Relaxed structures from a DFT study of Pt on Au's site at the 1/2⟨110⟩ 60° dislocation in Au (Fm-3m)

They can include metastable forms and reference structures, such as a clean host or a free molecule. Learned potentials proposed many of the starting structures, and made any amorphous part.

The defect in the dipole's cell (Au629Pt), relaxed in PBEsol with the first 429 atoms held:
630
Lattice="43.9403 0 -0.7218 1.2405 28.2963 0.7132 0 0 8.6613" pbc="T T T"
Au 36.045 0.956 -0.277
Au 27.482 3.318 -0.309
Au 32.586 3.256 -0.284
Au 22.343 3.484 -0.265
Au 42.462 10.467 -0.264
Au 44.093 12.923 -0.321
Au 37.706 3.279 -0.156
Au 29.203 5.614 -0.243
Au 34.266 5.583 -0.192
Au 24.117 5.735 -0.234
Au 30.933 7.942 -0.177
Au 25.957 8.037 -0.189
Au 40.888 8.031 -0.162
Au 37.557 10.347 -0.157
Au 39.202 12.779 -0.186
Au 40.848 15.215 -0.201
Au 42.473 17.647 -0.219
Au 41.219 1.049 -0.068
Au 39.33 5.637 -0.109
Au 35.922 7.942 -0.146
Au 42.842 3.41 -0.025
Au 39.181 20.022 -0.03
Au 3.418 10.666 0.269
Au 39.146 24.696 0.317
Au 1.867 8.208 0.388
Au 1.799 15.387 0.369
Au 40.818 26.998 0.543
Au 42.774 22.468 0.58
Au 0.494 5.775 0.713
Au 44.384 24.811 0.692
Au 2.457 1.239 0.805
Au 4.097 3.591 0.917
Au 33.466 0.942 1.093
Au 7.662 1.351 1.085
Au 30.035 3.273 1.136
Au 18.012 1.334 1.193
Au 12.848 1.4 1.218
Au 35.143 3.259 1.212
Au 24.919 3.391 1.15
Au 19.751 3.582 1.217
Au 31.735 5.588 1.218
Au 26.666 5.664 1.198
Au 21.545 5.822 1.233
Au 5.761 5.899 1.224
Au 43.357 8.107 1.224
Au 40.011 10.398 1.245
Au 41.647 12.837 1.196
Au 43.294 15.285 1.17
Au 38.634 0.983 1.28
Au 9.334 3.659 1.262
Au 14.542 3.7 1.284
Au 36.798 5.597 1.295
Au 16.305 5.97 1.303
Au 33.429 7.931 1.283
Au 28.44 7.978 1.257
Au 38.409 7.977 1.301
Au 23.492 8.119 1.263
Au 18.646 8.322 1.307
Au 35.1 10.313 1.308
Au 36.76 12.731 1.304
Au 38.409 15.168 1.304
Au 40.026 17.601 1.315
Au 41.597 20.023 1.274
Au 43.805 1.14 1.448
Au 40.27 3.332 1.357
Au 41.872 5.698 1.374
Au 11.007 5.981 1.366
Au 9.122 8.33 1.445
Au 13.89 8.419 1.369
Au 20.42 10.669 1.357
Au 15.572 10.831 1.417
Au 10.721 10.801 1.496
Au 12.356 13.234 1.533
Au 17.24 13.196 1.471
Au 4.005 22.616 1.545
Au 2.067 27.171 1.468
Au 5.866 10.718 1.619
Au 7.485 13.149 1.627
Au 9.132 15.587 1.625
Au 14.023 15.634 1.564
Au 10.79 18.008 1.618
Au 15.715 18.008 1.606
Au 7.477 20.34 1.625
Au 12.456 20.394 1.639
Au 9.081 22.722 1.625
Au 5.604 24.982 1.56
Au 7.237 27.334 1.633
Au 4.296 8.295 1.67
Au 4.246 15.476 1.737
Au 5.88 17.917 1.686
Au 2.531 20.204 1.712
Au 40.108 22.419 1.679
Au 14.144 22.739 1.703
Au 10.732 25.063 1.705
Au 0.971 10.565 1.813
Au 2.598 13.026 1.765
Au 0.98 17.745 1.847
Au 15.841 25.058 1.786
Au 38.207 26.967 1.826
Au 12.407 27.382 1.825
Au 17.54 27.356 1.858
Au 41.772 24.726 1.986
Au 43.414 27.073 2.108
Au 1.488 3.501 2.22
Au 3.093 5.848 2.314
Au 5.052 1.319 2.366
Au 36.045 0.956 2.61
Au 10.262 1.38 2.627
Au 27.482 3.318 2.578
Au 32.586 3.256 2.603
Au 22.343 3.484 2.622
Au 6.723 3.623 2.591
Au 29.203 5.614 2.644
Au 42.462 10.467 2.623
Au 44.093 12.923 2.566
Au 44.024 20.101 2.555
Au 15.429 1.388 2.66
Au 37.706 3.279 2.731
Au 11.938 3.695 2.737
Au 17.148 3.66 2.698
Au 34.266 5.583 2.695
Au 24.117 5.735 2.653
Au 18.942 5.908 2.709
Au 30.933 7.942 2.711
Au 35.922 7.942 2.741
Au 25.957 8.037 2.698
Au 40.888 8.031 2.725
Au 21.054 8.219 2.725
Au 37.557 10.347 2.73
Au 39.202 12.779 2.701
Au 40.848 15.215 2.687
Au 42.473 17.647 2.668
Au 41.219 1.049 2.819
Au 39.33 5.637 2.779
Au 8.383 5.939 2.796
Au 13.651 5.997 2.784
Au 11.514 8.386 2.846
Au 16.263 8.397 2.781
Au 17.998 10.77 2.828
Au 42.842 3.41 2.863
Au 13.146 10.839 2.897
Au 14.798 13.238 2.943
Au 39.181 20.022 2.857
Au 1.439 22.538 2.922
Au 3.031 24.902 2.941
Au 6.713 8.3 2.967
Au 8.297 10.752 2.992
Au 9.92 13.196 3.019
Au 11.576 15.624 3.033
Au 16.472 15.608 2.99
Au 6.548 22.679 3.028
Au 4.653 27.264 2.984
Au 5.044 13.1 3.134
Au 6.69 15.538 3.118
Au 8.333 17.971 3.086
Au 13.252 18.023 3.052
Au 4.998 20.283 3.091
Au 9.963 20.378 3.069
Au 14.952 20.387 3.098
Au 11.613 22.74 3.112
Au 8.168 25.039 3.072
Au 3.418 10.666 3.156
Au 3.428 17.845 3.199
Au 39.146 24.696 3.204
Au 13.289 25.069 3.204
Au 9.827 27.364 3.191
Au 1.867 8.208 3.275
Au 1.799 15.387 3.256
Au 14.975 27.384 3.3
Au 40.818 26.998 3.43
Au 42.774 22.468 3.467
Au 0.494 5.775 3.6
Au 44.384 24.811 3.579
Au 2.457 1.239 3.692
Au 4.097 3.591 3.804
Au 33.466 0.942 3.98
Au 7.662 1.351 3.972
Au 30.035 3.273 4.023
Au 24.919 3.391 4.037
Au 18.012 1.334 4.08
Au 12.848 1.4 4.105
Au 35.143 3.259 4.099
Au 19.751 3.582 4.104
Au 9.334 3.659 4.149
Au 31.735 5.588 4.105
Au 26.666 5.664 4.085
Au 21.545 5.822 4.12
Au 5.761 5.899 4.111
Au 28.44 7.978 4.144
Au 43.357 8.107 4.111
Au 40.011 10.398 4.132
Au 41.647 12.837 4.083
Au 43.294 15.285 4.057
Au 38.634 0.983 4.167
Au 40.27 3.332 4.244
Au 14.542 3.7 4.171
Au 36.798 5.597 4.182
Au 16.305 5.97 4.191
Au 33.429 7.931 4.17
Au 38.409 7.977 4.188
Au 23.492 8.119 4.15
Au 18.646 8.322 4.194
Au 35.1 10.313 4.195
Au 20.42 10.669 4.245
Au 36.76 12.731 4.191
Au 38.409 15.168 4.191
Au 40.026 17.601 4.202
Au 41.597 20.023 4.161
Au 43.805 1.14 4.335
Au 41.872 5.698 4.261
Au 11.007 5.981 4.253
Au 9.122 8.33 4.332
Au 13.89 8.419 4.257
Au 15.572 10.831 4.304
Au 10.721 10.801 4.383
Au 12.356 13.234 4.42
Au 17.24 13.196 4.358
Au 4.005 22.616 4.433
Au 5.604 24.982 4.447
Au 2.067 27.171 4.355
Au 5.866 10.718 4.506
Au 7.485 13.149 4.514
Au 9.132 15.587 4.512
Au 14.023 15.634 4.451
Au 10.79 18.008 4.505
Au 15.715 18.008 4.493
Au 7.477 20.34 4.512
Au 12.456 20.394 4.526
Au 9.081 22.722 4.512
Au 7.237 27.334 4.52
Au 4.296 8.295 4.557
Au 4.246 15.476 4.624
Au 5.88 17.917 4.573
Au 2.531 20.204 4.599
Au 40.108 22.419 4.566
Au 14.144 22.739 4.59
Au 10.732 25.063 4.592
Au 0.971 10.565 4.7
Au 2.598 13.026 4.652
Au 0.98 17.745 4.734
Au 15.841 25.058 4.673
Au 38.207 26.968 4.713
Au 12.407 27.382 4.712
Au 17.54 27.356 4.746
Au 41.772 24.726 4.873
Au 43.414 27.073 4.996
Au 1.488 3.501 5.107
Au 3.093 5.848 5.201
Au 5.052 1.319 5.253
Au 44.024 20.101 5.442
Au 36.045 0.956 5.497
Au 10.262 1.38 5.514
Au 15.429 1.388 5.547
Au 27.482 3.318 5.465
Au 32.586 3.256 5.49
Au 22.343 3.484 5.51
Au 6.723 3.623 5.478
Au 29.203 5.614 5.531
Au 24.117 5.735 5.54
Au 42.462 10.467 5.51
Au 44.093 12.923 5.453
Au 37.706 3.279 5.618
Au 11.938 3.695 5.624
Au 17.148 3.66 5.586
Au 34.266 5.583 5.582
Au 18.942 5.908 5.596
Au 30.933 7.942 5.598
Au 35.922 7.942 5.628
Au 25.957 8.037 5.586
Au 40.888 8.031 5.612
Au 21.054 8.219 5.612
Au 37.557 10.347 5.617
Au 39.202 12.779 5.588
Au 40.848 15.215 5.574
Au 42.473 17.647 5.555
Au 41.219 1.049 5.706
Au 39.33 5.637 5.666
Au 8.383 5.94 5.683
Au 13.651 5.997 5.671
Au 11.514 8.386 5.733
Au 16.263 8.397 5.668
Au 17.998 10.77 5.715
Au 39.181 20.022 5.744
Au 42.842 3.41 5.75
Au 13.145 10.839 5.784
Au 14.798 13.238 5.83
Au 1.439 22.538 5.809
Au 3.031 24.902 5.828
Au 6.713 8.3 5.855
Au 8.297 10.752 5.879
Au 9.92 13.196 5.906
Au 11.576 15.624 5.92
Au 16.472 15.608 5.877
Au 13.252 18.023 5.939
Au 6.548 22.679 5.916
Au 4.653 27.264 5.871
Au 3.418 10.666 6.043
Au 5.044 13.1 6.021
Au 6.69 15.538 6.005
Au 8.333 17.971 5.973
Au 4.998 20.283 5.978
Au 9.963 20.378 5.956
Au 14.952 20.387 5.985
Au 11.613 22.74 5.999
Au 8.168 25.039 5.959
Au 1.799 15.387 6.143
Au 3.428 17.845 6.086
Au 39.146 24.696 6.091
Au 13.289 25.069 6.091
Au 9.827 27.364 6.078
Au 1.867 8.208 6.162
Au 14.975 27.384 6.187
Au 40.818 26.998 6.317
Au 42.774 22.468 6.354
Au 0.494 5.775 6.487
Au 44.384 24.811 6.466
Au 2.457 1.239 6.579
Au 4.097 3.591 6.692
Au 33.466 0.942 6.867
Au 7.662 1.351 6.859
Au 30.035 3.273 6.91
Au 24.919 3.391 6.925
Au 43.294 15.285 6.944
Au 18.012 1.334 6.968
Au 12.848 1.4 6.992
Au 35.143 3.259 6.987
Au 19.751 3.582 6.991
Au 9.334 3.659 7.037
Au 31.735 5.588 6.992
Au 26.666 5.664 6.973
Au 21.545 5.822 7.007
Au 5.761 5.899 6.998
Au 28.44 7.978 7.031
Au 23.492 8.119 7.038
Au 43.357 8.107 6.999
Au 40.011 10.398 7.019
Au 41.647 12.837 6.971
Au 41.597 20.023 7.048
Au 38.634 0.983 7.053
Au 40.27 3.332 7.131
Au 14.542 3.7 7.058
Au 36.798 5.597 7.069
Au 41.872 5.698 7.149
Au 11.007 5.981 7.14
Au 16.305 5.97 7.078
Au 33.429 7.931 7.057
Au 38.409 7.977 7.075
Au 18.646 8.322 7.081
Au 13.89 8.419 7.144
Au 35.1 10.313 7.083
Au 20.42 10.669 7.131
Au 36.76 12.731 7.079
Au 38.409 15.168 7.079
Au 40.026 17.601 7.09
Au 43.805 1.14 7.223
Au 9.122 8.33 7.219
Au 15.572 10.831 7.191
Au 17.24 13.196 7.245
Au 2.067 27.171 7.242
Au 10.721 10.801 7.27
Au 12.356 13.234 7.307
Au 14.023 15.634 7.338
Au 4.005 22.616 7.32
Au 5.604 24.982 7.334
Au 4.296 8.295 7.444
Au 5.866 10.718 7.393
Au 7.485 13.149 7.402
Au 9.132 15.587 7.399
Au 10.79 18.008 7.392
Au 15.715 18.008 7.38
Au 7.477 20.34 7.399
Au 12.456 20.394 7.413
Au 9.081 22.722 7.399
Au 7.237 27.334 7.407
Au 2.598 13.026 7.539
Au 4.246 15.476 7.511
Au 5.88 17.917 7.461
Au 2.531 20.204 7.486
Au 40.108 22.419 7.454
Au 14.144 22.739 7.477
Au 10.732 25.063 7.479
Au 0.971 10.565 7.586
Au 0.98 17.745 7.621
Au 15.841 25.058 7.56
Au 38.207 26.967 7.601
Au 12.407 27.382 7.599
Au 17.54 27.356 7.633
Au 41.772 24.726 7.76
Au 43.414 27.073 7.883
Au 1.488 3.502 7.994
Au 5.052 1.319 8.14
Au 3.093 5.848 8.088
Au 44.024 20.101 8.33
Au 10.262 1.38 8.401
Au 15.429 1.388 8.434
Au 6.723 3.623 8.365
Au 11.938 3.695 8.511
Au 17.148 3.66 8.472
Au 18.942 5.908 8.483
Au 21.054 8.219 8.499
Au 8.383 5.939 8.569
Au 13.651 5.997 8.558
Au 11.514 8.386 8.62
Au 16.263 8.397 8.555
Au 17.998 10.77 8.602
Au 6.713 8.3 8.741
Au 13.146 10.839 8.671
Au 14.798 13.238 8.717
Au 1.439 22.538 8.695
Au 3.031 24.902 8.715
Au 8.297 10.752 8.766
Au 9.92 13.196 8.793
Au 11.576 15.624 8.807
Au 16.472 15.608 8.764
Au 13.252 18.023 8.826
Au 9.963 20.378 8.843
Au 6.548 22.679 8.802
Au 8.168 25.039 8.846
Au 4.653 27.264 8.757
Au 5.044 13.1 8.908
Au 6.69 15.538 8.892
Au 8.333 17.971 8.86
Au 4.998 20.283 8.865
Au 14.952 20.387 8.872
Au 11.613 22.74 8.886
Au 3.428 17.845 8.973
Au 13.289 25.069 8.977
Au 9.827 27.364 8.965
Au 14.975 27.384 9.074
Au 30.897 0.943 -0.378
Au 25.762 1.046 -0.359
Au 20.6 1.245 -0.287
Au 32.637 10.304 -0.126
Au 27.718 10.377 -0.124
Au 29.419 12.729 -0.062
Au 34.316 12.699 -0.104
Au 35.974 15.123 -0.089
Au 37.596 17.569 -0.06
Au 24.541 12.898 -0.036
Au 31.095 15.092 -0.012
Au 26.216 15.24 0.037
Au 32.749 17.486 0.033
Au 21.354 15.454 0.074
Au 27.897 17.59 0.09
Au 23.056 17.794 0.143
Au 29.626 19.94 0.135
Au 34.378 19.935 0.084
Au 32.207 22.331 0.144
Au 37.485 22.38 0.123
Au 24.862 20.131 0.184
Au 19.935 20.303 0.221
Au 26.929 22.4 0.194
Au 33.927 24.628 0.187
Au 28.712 24.67 0.229
Au 21.757 22.606 0.268
Au 23.529 24.858 0.299
Au 30.437 26.942 0.266
Au 35.606 26.94 0.29
Au 25.276 27.091 0.323
Au 20.111 27.293 0.395
Au 28.332 0.978 1.066
Au 23.186 1.14 1.117
Au 30.174 10.326 1.319
Au 25.275 10.455 1.324
Au 31.867 12.695 1.364
Au 26.976 12.8 1.394
Au 22.11 13.008 1.426
Au 33.536 15.089 1.397
Au 35.173 17.52 1.435
Au 28.649 15.154 1.455
Au 23.784 15.342 1.5
Au 18.916 15.546 1.533
Au 30.319 17.507 1.509
Au 36.77 19.99 1.488
Au 25.474 17.673 1.569
Au 20.621 17.891 1.598
Au 31.997 19.909 1.555
Au 27.254 20.009 1.604
Au 34.858 22.341 1.562
Au 29.563 22.363 1.623
Au 31.324 24.631 1.643
Au 22.413 20.224 1.651
Au 17.448 20.357 1.664
Au 24.331 22.516 1.685
Au 19.212 22.674 1.722
Au 26.126 24.743 1.698
Au 36.534 24.66 1.656
Au 33.021 26.926 1.705
Au 27.857 27.002 1.733
Au 20.954 24.951 1.772
Au 22.691 27.199 1.805
Au 30.897 0.944 2.509
Au 25.762 1.046 2.528
Au 20.6 1.246 2.6
Au 32.637 10.304 2.761
Au 27.718 10.377 2.763
Au 22.843 10.556 2.78
Au 29.417 12.735 2.824
Au 34.316 12.698 2.783
Au 35.974 15.123 2.798
Au 37.596 17.568 2.826
Au 24.54 12.894 2.853
Au 19.678 13.115 2.891
Au 31.091 15.097 2.874
Au 26.215 15.23 2.925
Au 32.746 17.488 2.919
Au 21.353 15.453 2.961
Au 27.895 17.572 2.986
Au 23.051 17.792 3.03
Au 18.174 17.964 3.048
Au 29.63 19.938 3.031
Au 34.375 19.935 2.971
Au 32.213 22.331 3.032
Au 37.486 22.38 3.011
Au 24.85 20.122 3.08
Au 19.939 20.303 3.107
Au 26.935 22.42 3.094
Au 33.93 24.629 3.074
Au 28.719 24.674 3.114
Au 21.762 22.604 3.153
Au 16.676 22.718 3.164
Au 23.533 24.856 3.184
Au 18.393 25.019 3.231
Au 30.44 26.945 3.153
Au 35.607 26.941 3.178
Au 25.278 27.087 3.209
Au 20.11 27.294 3.282
Au 28.332 0.978 3.953
Au 23.186 1.14 4.003
Au 30.174 10.326 4.205
Au 25.274 10.454 4.212
Au 31.867 12.696 4.25
Au 26.976 12.799 4.282
Au 22.11 13.007 4.314
Au 33.536 15.09 4.282
Au 35.172 17.52 4.32
Au 28.65 15.153 4.351
Au 23.784 15.342 4.388
Au 18.916 15.546 4.42
Au 30.32 17.505 4.401
Au 36.77 19.99 4.374
Au 34.857 22.342 4.448
Au 25.474 17.675 4.453
Au 20.621 17.891 4.486
Au 31.997 19.909 4.45
Au 27.252 20.016 4.509
Au 22.413 20.226 4.547
Au 29.563 22.363 4.507
Au 31.325 24.631 4.531
Au 36.534 24.661 4.543
Au 17.448 20.357 4.55
Au 24.331 22.517 4.571
Au 19.212 22.673 4.608
Au 26.126 24.744 4.595
Au 33.021 26.926 4.593
Au 27.857 27.002 4.62
Au 20.954 24.951 4.657
Au 22.69 27.2 4.691
Au 30.898 0.943 5.397
Au 25.762 1.047 5.415
Au 20.599 1.246 5.487
Au 32.637 10.304 5.647
Au 27.719 10.377 5.65
Au 22.843 10.557 5.668
Au 29.419 12.73 5.711
Au 34.316 12.698 5.67
Au 24.541 12.897 5.74
Au 35.974 15.123 5.685
Au 37.596 17.568 5.714
Au 19.678 13.115 5.779
Au 31.095 15.092 5.761
Au 26.217 15.238 5.812
Au 21.354 15.454 5.849
Au 32.75 17.486 5.805
Au 27.895 17.591 5.88
Au 23.057 17.795 5.918
Au 18.173 17.964 5.935
Au 29.624 19.94 5.927
Au 34.379 19.934 5.857
Au 32.208 22.332 5.922
Au 37.485 22.38 5.897
Au 24.861 20.134 5.977
Au 19.934 20.303 5.995
Au 26.919 22.401 5.994
Au 21.757 22.606 6.039
Au 33.928 24.628 5.963
Au 28.713 24.669 6
Au 30.439 26.942 6.041
Au 16.676 22.718 6.05
Au 23.529 24.86 6.07
Au 18.393 25.019 6.117
Au 35.607 26.941 6.065
Au 25.276 27.092 6.096
Au 20.111 27.293 6.169
Au 28.332 0.977 6.84
Au 23.186 1.14 6.891
Au 30.175 10.325 7.093
Au 25.275 10.456 7.098
Au 31.867 12.694 7.138
Au 26.976 12.801 7.169
Au 22.112 13.012 7.201
Au 28.652 15.148 7.233
Au 33.537 15.09 7.17
Au 35.174 17.519 7.208
Au 23.791 15.356 7.275
Au 18.916 15.547 7.307
Au 30.328 17.496 7.284
Au 25.485 17.7 7.342
Au 32.002 19.906 7.332
Au 36.771 19.99 7.261
Au 34.856 22.341 7.335
Au 20.621 17.891 7.372
Pt 27.257 20.008 7.387
Au 22.407 20.225 7.43
Au 17.447 20.358 7.438
Au 29.53 22.354 7.395
Au 31.311 24.62 7.418
Au 36.534 24.66 7.43
Au 24.315 22.526 7.46
Au 19.211 22.674 7.496
Au 26.12 24.748 7.478
Au 20.954 24.951 7.545
Au 33.017 26.921 7.479
Au 27.857 27.001 7.506
Au 22.69 27.2 7.578
Au 22.843 10.558 8.554
Au 19.678 13.114 8.665
Au 18.173 17.964 8.822
Au 16.676 22.719 8.938
Au 18.393 25.02 9.005
